First-principles data

Compound & Space group & Case & Theory & Remark & Directionally averaged hole effective mass (harmonic mean) [m₀] \\
\hline
GeInTe₃ & No. 162 & 2D sheet, 4 layers & r²SCAN+D3(BJ) & doubtful & 0.258 \\
CF₂Sc₂ & No. 166 & - & DFT-LDA & doubtful & 1.060 \\
CsF₆LaPb & No. 150 & - & vdW-DF-cx & doubtful & 4.088 \\
AsBaHfO₈P & No. 8 & - & DFT (PBEsol) & doubtful & 3.877 \\
CuTeSeCl & P21/c & sheet, 1 layer & r²SCAN+D3(BJ) & - & 0.809 \\
ordered In₀.₇₅Ga₀.₂₅Te₀.₅Se₀.₅ & No. 6 & - & DFT-LDA & doubtful: the gap is so narrow that the bands may be inverted & 0.119 \\
InS & R-3m & sheet, 2 layers & r²SCAN+D3(BJ) & - & 4.701 \\
CsTlO2 & C2/m & - & mBJ & doubtful & 1.299 \\